First-principles data

1. reaction Cu(hfac)(vtms)(g) + 8 O3(g) + 5/2 H2(g) → Cu(s) + vtms(g) + 5 CO2(g) + 8 O2(g) + 6 HF(g), hfac: hexafluoroacetylacetonate, vtms: vinyltrimethylsilane, SiC5H12: CCSD(T) with measured sublimation enthalpies ΔH(298 K) of reaction -32.81 eV
2. the reaction MoH2Cp2* → MoH2(cyclo[CCHCHCHCH])(Cp)* + H* on Mo(110) precovered with 1.7 (Cp) per nm², 1.75 nm² cell: harmonic transition-state theory on optB88-vdW//rev-vdW-DF2 (remark: the same calculation in rev-vdW-DF2 missed its lab check on clean surfaces' barriers; an adsorbate's ring lies on the surface, and has nearly left its metal; may be too fast, as any rise to the separated fragments isn't counted) decadic logarithm of the forward rate coefficient in s⁻¹ at 200 °C 3.6, decadic logarithm of the forward rate coefficient in s⁻¹ at 300 °C 5.3, decadic logarithm of the forward rate coefficient in s⁻¹ at 400 °C 6.4
3. rutile-phase GeO<sub>2</sub> (space group P42/mnm) with 2.08% of the Ge atoms replaced by Ti (7.5×10²⁰ cm⁻³), periodic array of neutral dopants, at the undoped r2SCAN lattice, no spin-orbit coupling: r2SCAN (remark: not checked against measurements) valence-band shift ΔE<sub>v</sub> relative to the undoped crystal, aligned at the host cores -0.002 eV, remaining spectral weight at the top of the valence band 100 %, Ti-projected weight of the valence-band edge 0.0 %, energy shift of the bottom of the conduction band on doping, with the cores of the host atoms lined up 0.093 eV, CBM spectral weight 95 %, titanium character of the conduction band edge 1.5 %
4. a-SiO<sub>2</sub> (4.1 OH/nm²), band of the symmetric C-H stretch of CH3 bonded to N (2 modes per cell) at the reacting site before the step (O)2Hf(NEtMe)2* + H2O → (O)2Hf(NEtMe)(OH)* + HNEtMe (earlier: Hf(NEtMe)4 binds at O-H and loses NEtMe as HNEtMe, then the grafted group loses NEtMe as HNEtMe to another O-H), 1.5 nm² cell: r2SCAN+rVV10 (remark: such values missed their lab check in r2SCAN+rVV10; one small patch, and a learned potential made the glass) minimum harmonic wavenumber among the band's modes 2942 cm^-1, harmonic vibrational frequency of the band's highest mode 2962 cm^-1, harmonic vibrational frequency for an electric field normal to the surface 2942 cm^-1, harmonic vibrational wavenumber for polarisation in the surface plane 2961 cm^-1
5. a free-standing (-111) film of 6 cation layers cut from monoclinic (P21/c) HfO2, 2×1 cell, bare, doped with 2 La for Hf and 1 O vacancy per 87 Å² cell, dopants in the second cation layer: r2SCAN+rVV10 (remark: not checked against measurements) average change in bond vectors upon doping, cation layer 1 counted from the surface near the dopants 0.19 Å, average change in bond vectors upon doping, cation layer 2 counted from the surface near the dopants 0.30 Å, average change in bond vectors upon doping, cation layer 3 counted from the surface near the dopants 0.09 Å, average change in bond vectors upon doping, cation layer 4 counted from the surface near the dopants 0.03 Å, average change in bond vectors upon doping, cation layer 5 counted from the surface near the dopants 0.01 Å, average change in bond vectors upon doping, cation layer 6 counted from the surface near the dopants 0.01 Å
6. first transition state in the aqueous cleavage of the Si-N bond of Si(OSiH3)2(NH2)-NHSiH3 (a cluster model of silicon oxynitride) by H3PO4 with H3O⁺, 3 further explicit waters, etchant at 1 mol/L, its parts already together, associative path; at this point: Si-O forms: B3LYP-D4/C-PCM Si–N distance to the leaving group 1.709 Å, imaginary frequency (absolute value) 67 cm^-1, Si-O distance (forming bond) 2.272 Å, forming bond–leaving group bond angle 85 deg
7. bare (11-20) face of 4H-SiC, C atom (in C5H7O2; bonded to H and 2 C, and to C of the surface) of reacted acetylacetone (enol) (split into C5H7O2 (on C and Si) and H (on C)), coverage 0.93 per nm²: HSE06 ΔSCF on r2SCAN+rVV10 geometries (remark: not checked against measurements; other products may be lower) C 1s BE shift (ref. C bound to H and 2 C in Hacac vapor) -0.36 eV
8. a-InGaZnO (In:Ga:Zn = 1:4:1), O atom (neighbours Ga at 1.85 Å (which has 4 O), Ga at 1.86 Å (4 O), Ga at 1.97 Å (5 O)), defect-free, quenched sample 2, 1 eV broadening, energy scale calibrated to ZnO's measured peak: r2SCAN with a full core hole (remark: such values missed their lab check; a learned potential made the glass) O K-edge absorption onset at a cross section of 0.25 Mb 532.29 eV, spectral centroid E<sub>c</sub> of the oxygen K-edge absorption in the range 528 to 548 eV 539.00 eV, photon energy of the 1st of 3 absorption maxima at the oxygen K edge 534.9 eV, O K-edge NEXAFS peak energy (2nd peak out of 3) 539.0 eV, O K-edge photoabsorption peak location (no. 3 of 3) 541.2 eV
9. a-InGaZnO<sub>4</sub> (6.9 OH/nm²), band of the O-H stretch of hydrogen-bonded OH bonded to Ga (one mode per cell) at the reacting site after the step O-SnMe3* + H2O → O-SnMe2(OH)* + CH4 (earlier: SnMe4 binds at O-H and loses Me as CH4), 1.2 nm² cell: r2SCAN+rVV10 (remark: not checked against measurements; one small patch, and a learned potential made the glass; the product may have lower forms) IR intensity per cell with the field normal to the surface 45 km/mol
10. galena (PbS) (space group Fm-3m), Nb on Pb's site, in the growth that favours it most, with chemical potentials relative to the elements of -1.57 eV for Nb and 0 eV for Pb: r2SCAN+rVV10 with HSE06 band edges + a hydrogenic model with r2SCAN's band mass (remark: not checked against measurements) energy of formation for net charge +2 with the electron chemical potential at the VBM 0.52 eV, energy of formation for net charge +1 with the electron chemical potential at the VBM 1.32 eV, energy of formation for net charge 0 with the electron chemical potential at the VBM 2.12 eV
11. adsorbed Mo(NH<sub>3</sub>)(PF<sub>3</sub>)<sub>4</sub> on β-phase Mo<sub>2</sub>N(001) with a mixed Mo–N termination: optB88-vdW//rev-vdW-DF2 (remark: the same calculation in rev-vdW-DF2 missed its lab check; some starts fell apart, so it may be short-lived) E<sub>f</sub> [Mo(s)/HF(g)/PH<sub>3</sub>(g)/NH<sub>3</sub>(g)/H<sub>2</sub>(g) references] -10.56 eV
12. OH-terminated monoclinic HfO<sub>2</sub>(001) (7.6 bridging OH nm⁻²), band of the bend of OH bonded to three Hf (mixed with the bend of OH bonded to two Hf; the lower in wavenumber of 2 such; one mode per cell) at the reacting site before the step O-H* + O-HfCl3* → (O)2HfCl2* + HCl (earlier: HfCl4 binds at O-H and loses Cl as HCl; one surface proton had also moved), 1.1 nm² cell: rev-vdW-DF2 (remark: not checked against measurements; less sure, as it couples to atoms that were held) IR intensity per cell with the field normal to the surface 26 km/mol
13. sinoite (Si<sub>2</sub>N<sub>2</sub>O), substitutional phosphorus impurity at the silicon site complexed with a substitutional boron impurity at the silicon site, charge +1, spin 1/2, about C1 symmetry, nucleus: Si with 1 O at 1.60 Å and 3 N at 1.70 to 1.81 Å, 1.81 Å from the atom with the most spin: PBEsol on HSE06 geometries (remark: not fully relaxed; the isotropic part lacks core polarization) ²⁹Si isotropic hyperfine coupling constant 19.3 MHz, axial spin-dipolar term b of the ²⁹Si A-tensor (A∥ = a<sub>iso</sub> + 2b) 0.15 MHz
14. amorphous ternary oxide containing indium and gallium in a mole ratio of 1 to 5, O atom (bonded to 1 In and 2 Ga; 3.30 Å from the defect) at interstitial H (charge -1; as H on metal; nearest metals In at 1.7 Å, Ga at 2.3 Å, Ga at 2.7 Å, Ga at 2.9 Å and Ga at 3.0 Å): r2SCAN (remark: such values missed their lab check; a learned potential made the glass; usually not the lowest form at this charge; includes a lasting rearrangement of the glass) C_Q(¹⁷O) 5.70 MHz, EFG asymmetry parameter η 0.56
15. acidic H<sub>3</sub>O⁺-promoted hydrolysis of GeH(OH)<sub>2</sub>-GeH<sub>3</sub> in water breaking the Ge-Ge bond (cluster model of Ge), 3 further explicit waters, etchant at 1 mol/L, an alternative to the lowest path found, associative path: PBE0-D3(BJ)/SMD//B3LYP-D4 (remark: this method missed its lab check; probably too high, as the hydronium must stay beside the bond; ωB97M-V's barriers for Ge and SiGe are far above those from measured etch rates) effective activation Gibbs energy at 25 °C (maximum rise above the lowest preceding minimum, reactants included) 187.6 kJ/mol
16. shorted metal-ferroelectric-metal structure of Pca2_1 HfO<sub>2</sub>(001) with W(110) as top and bottom electrodes, 8 cation planes thick, bcc W strained to fit the film, abrupt single-domain model, polarization counted from cubic fluorite, with 1 O removed for each outermost cation at its top interface, polarized away from the top interface, at the interface that the polarization points toward: r2SCAN+rVV10 (remark: not checked against measurements) film–electrode spacing, measured from the outermost cations to the first electrode plane 2.54 Å, corrugation of the electrode plane nearest the film 0.35 Å, Bader charge per unit area of the electrode half nearer the interface -0.23 e/nm², mean Bader charge on the outermost oxygen atoms of the film -1.26 e, maximum O–cation rumpling at the film's termination (positive for O outward) 0.85 Å
17. decomposition of surface-bound N<sub>2</sub>O to surface-bound NO and N on Ru(0001) with 5.9 coadsorbed Cl atoms per nm², 1.02 nm² cell: optB88-vdW//rev-vdW-DF2 (remark: not checked against measurements) reaction energy at infinite separation of the adsorbed species -1.95 eV
18. MoN (space group Pnma), interstitial platinum: RPBE on r2SCAN geometries (remark: not checked against measurements; the perfect host can distort, which makes this less sure; it pushes an atom of N off its site) dissolution energy of Pt, referenced to bulk Pt 7.32 eV
19. amorphous ternary oxide containing indium and gallium in a mole ratio of 1 to 2, O atom (bonded to 2 In and 1 Ga; 3.10 Å from the defect) (the higher in coupling of 2 such) at an O vacancy holding one H (charge -1; as H on metal; the missing O was bonded to 1 In and 2 Ga; nearest metals Ga at 1.8 Å, In at 2.1 Å, Ga at 2.4 Å, In at 3.0 Å and Ga at 3.6 Å): LAK on r2SCAN geometries (remark: such values missed their lab check; a learned potential made the glass; it may ionize in a larger cell; metals trap two of the electrons, and in HSE06 such forms are almost never as stable as charge +1) C_Q(¹⁷O) 4.89 MHz
20. layered hexagonal (held flat) AlN with Ca on 16.7% of the cation sites and Si on 16.7% of the cation sites, clamped to the wurtzite phase's (0001) plane at 0% biaxial strain, one quasi-random Al32Ca8Si8N48 cell: HSE06 on r2SCAN+rVV10 geometries (remark: this method missed its lab check) theoretical band gap (counting any defect levels) 3.74 eV
21. MoC (space group P-6m2), Pd on Mo's site, rich limits set by the pure elements or spontaneous vacancies, ignoring other compounds: RPBE on r2SCAN geometries (remark: not checked against measurements) Pd impurity formation energy in the Mo-rich limit, referenced to bulk Pd 3.13 eV, Pd impurity formation energy in the C-rich limit, referenced to bulk Pd 2.76 eV
22. m-ZrO<sub>2</sub>(-111)-supported Rh_6 cluster (bare support), unreacted with the surface: HSE06+D3(BJ)//r2SCAN+rVV10 (remark: the same calculation in r2SCAN+rVV10 missed its lab check) E(heaped or upright) − E(flat-lying) -0.89 eV
23. ζ-Nb<sub>2</sub>O<sub>5</sub>, substitutional sodium impurity at the niobium site: r2SCAN (remark: this charge state isn't settled) Bader charge of the Na atom in charge state +4 0.90 e, Bader charge of the Na atom in charge state +1 0.88 e
24. Os2Al3 (space group I4/mmm), free-standing 0.44 nm thick (110) film, 2 atomic layers: r2SCAN geometry-optimised interlayer separation (layers 1 and 2 from the top) 2.321 Å
25. layered hexagonal (held flat) ZnO with Be on 8.33% of the cation sites, clamped to the wurtzite phase's (0001) plane at +1% biaxial strain, one quasi-random Zn44Be4O48 cell: r2SCAN+rVV10 volume per cation 21.49 Å³, ratio of the c to the a lattice parameter 1.500, in-plane film stress, averaged over the two in-plane directions (tensile > 0) -13.4 GPa
26. vacant C site near the interface of SiO<sub>2</sub> on 4H-SiC(1-100), 3.8 Å into the 4H-SiC from interface 2, at a site bonded to 4 Si, Fermi level at the VBM of 4H-SiC, against graphite: HSE06 (remark: one site in one model; not checked against measurements) E<sub>f</sub> (q = +2) 1.69 eV, E<sub>f</sub> (q = +1) 3.09 eV, E<sub>f</sub> (q = 0) 4.62 eV, E<sub>f</sub> (q = -1) 7.32 eV, E<sub>f</sub> (q = -2) 10.03 eV
27. bare Pt(111), ordered monolayer of the alkyne C20H38 (R-C≡CH → RCC* + ½ H2, R = octadecyl), 3.75 molecules per nm², 1 per cell: BEEF-vdW on rev-vdW-DF2 geometries (remark: not checked against measurements) energy change per molecule on reaction of the gas with the uncoated surface (negative if energy is released) -1.95 eV, work function Φ of the uncoated substrate 5.93 eV
28. transition state of the gas-phase protolysis Pt(CH3)3Cp + HI → Pt(CH3)2CpI + CH4, singlet path, step 2 of 2: ωB97X-D3(BJ) H-C bond distance (bond that forms during the reaction) 1.14 Å, H–C Mayer BO (bond made in the reaction) 0.76
29. Al7BN8 (space group Cm), Ru on Al's site, an ordered alloy, on the 4b site with 4 N neighbours at a mean 1.90 Å: r2SCAN shortest Ru–N separation, defect charge +3 1.80 Å, displacement of Ru from the lattice site in charge state +3 0.19 Å, shortest Ru–N separation, defect charge +2 1.80 Å, displacement of Ru from the lattice site in charge state +2 0.22 Å, shortest Ru–N separation, defect charge +1 1.92 Å, displacement of Ru from the lattice site in charge state +1 0.19 Å
30. perovskite BaTiO3 with 1 W for Ti and 1 Ba vacancy in 8 formula units, lowest arrangement found, stress-free, space group R3m, pseudocubic axes a ≤ b ≤ c: LDA (remark: not checked against measurements; includes local shifts around the defects) average polar shift of Ti in the a direction 0.079 Å, average polar shift of Ti in the b direction 0.079 Å, average c-axis polar displacement of titanium atoms 0.079 Å
31. gas-phase reaction Ti(NHtBu)(OMe)3 → Ti(OMe)3 + NHtBu: PBE0-D3(BJ) (remark: not checked against measurements) entropy of reaction at 298 K and 1 bar 204 J/(mol K)
32. Si<sub>3</sub>H<sub>8</sub> adsorbed on the silicon-terminated (112) face of tetragonal WSi<sub>2</sub> already covered with 8.0 chlorine atoms per square nanometer, 1.24 nm² cell: RPBE//rev-vdW-DF2 (remark: the same calculation in rev-vdW-DF2 missed its lab check on clean surfaces; the surface itself rearranges; the layer rearranges into a lower form than its reference; the layer has a lower arrangement that the search missed; may include a further rebuilding of the surface) binding energy to the surface (negative if bound) 0.35 eV, ΔE<sub>ads</sub> relative to the clean surface (positive = weaker adsorption) 0.07 eV